## GaAlN2 in P3m1, P3m1 order with 50% unlike pairs
PET-OMAD-S (machine-learned potential) results
energy difference ΔE with respect to the P3m1 arrangement having 33% dissimilar-atom pairs: -0.055 meV atom⁻¹